Calculated properties

| Formula | Case | Theory | Remark | Result |
|---|---|---|---|---|
| isolated slab with 6 metal-atom layers built from bulk P42/nmc ZrO2 in the (110) orientation | indexed on a 3.6 × 3.6 × 5.2 Å cell, with 1 HCl taken up on each face per 26 Å² cell | r2SCAN+rVV10 | not checked against measurements; the film left that phase as it relaxed, and what it became depends on the search | cation interlayer relaxation Δd_1,2 vs. bulk (counted from the surface inward, top and bottom averaged) 4.7 %; cation interlayer relaxation Δd_2,3 vs. bulk (counted from the surface inward, top and bottom averaged) 4.5 %; cation interlayer relaxation Δd_3,4 vs. bulk (counted from the surface inward, top and bottom averaged) 4.6 % |
| Pca2_1 Hf0.5Zr0.5O2 (111) slab in vacuum (2 cation layers) | polar axis c, Hf and Zr in alternate planes, with 1 × (OH⁻ added on the positive face and H⁺ added on the negative face) per 45 Å² cell | r2SCAN+rVV10 | not checked against measurements | interlayer relaxation between cation layers 1 and 2 relative to the bulk (numbered from the positive polar surface) 0.3 % |
| free-standing HfO2 slab (parent phase: non-polar orthorhombic Pbcn, orientation: (111), cation layers: 5) | indexed on a 4.9 × 5.7 × 5.2 Å cell, with 2 × (O replaced by 2 F) on each face per 48 Å² cell | r2SCAN+rVV10 | not checked against measurements | cation interlayer relaxation Δd_1,2 vs. bulk (counted from the surface inward, top and bottom averaged) 0.5 %; cation interlayer relaxation Δd_2,3 vs. bulk (counted from the surface inward, top and bottom averaged) 0.1 % |